Calculated properties

At the hybrid DFT (HSE06) level, In3NSb2 (I-4m2) shows a density of states within about 0.2 eV of the Fermi level of 0.109 states/eV per atom.

According to DFT (r2SCAN), Nb2VAu (Ama2) has a density of 10.72 g/cm³, a mean distance to the nearest neighbour of 2.617 Å, a lattice constant a of 5.148 Å, a lattice constant b of 7.235 Å, a lattice constant c of 7.212 Å and a mean distance from the Au site to its 12 nearest neighbours of 2.863 Å.

At the DFT (r2SCAN) level, InGa2P2Bi (Cm) shows a lowest optical phonon at the zone centre (negative if imaginary) of 50.53 cm⁻¹, a mean lattice thermal conductivity at 300 K of 12.67 W/(m K) and a mean lattice thermal conductivity at 300 K with a single isotope of each element of 12.77 W/(m K).

At the vdW-DF2 level, CuGe2P3 (Imm2) (on the lattice of CuSi2P3) shows a density of states within about 0.2 eV of the Fermi level of 0.073 states/eV per atom.

According to DFT (r2SCAN), BaMgPd2Cd2 (P-3m1) has a density of states within about 0.2 eV of the Fermi level of 0.424 states/eV per atom.

At the r²SCAN+SOC level, PtAg5 (Cmmm) shows a formation energy of 0.00 eV/atom.

According to DFT-PBEsol, Cu2SiSe3 (Imm2) has an elastic Debye temperature of 289.9 K.

At the mBEEF level, BeZnGe2As4 (I-4) (remark: doubtful: it includes the strain energy of another functional's geometry) shows a formation energy of -0.24 eV/atom.

As measured, Al2Te3 (phase not stated) at ambient pressure has a band gap of 2.4 eV. At the DFT (r2SCAN) level, Al2Te3 (Cc) (under an applied pressure of 1.5 GPa) shows a theoretical band gap of 1.76 eV.

At the rev-vdW-DF2 level, HfSeS (P3m1) (superlattice with 3/3 periodicity) shows a volume of 23.4 Å³/atom.

At the hybrid DFT (HSE06) level, Li5Ni (P-62m) shows a volume of 15.6 Å³/atom.

According to DFT-PBEsol, YScSbAsO8 (I-4m2) has a bulk modulus of 145 GPa.

At the DFT (r2SCAN) level, CoNi2 (I4/mmm) (remark: without LO-TO splitting) shows a highest zone-center phonon of 288 cm-1.

According to DFT (LDA), FeNi2Cu (P4/mmm) has a density of states within about 0.2 eV of the Fermi level of 0.837 states/eV per atom, a mean Fermi velocity of 3.472 10⁵ m/s, a spin polarisation near the Fermi level of -41.60 % and a largest spin moment on one atom of 2.423 μB.

According to DFT-PBEsol, CaAu (Cmcm) has a density of states within about 0.2 eV of the Fermi level of 0.572 states/eV per atom and a mean Fermi velocity of 5.348 10⁵ m/s.

At the DFT (r2SCAN) level, ThSi2-type YSi2 (I41/amd) (-1.5% uniaxial strain along [100]) (remark: without LO-TO splitting) shows a highest zone-center phonon of 428 cm-1.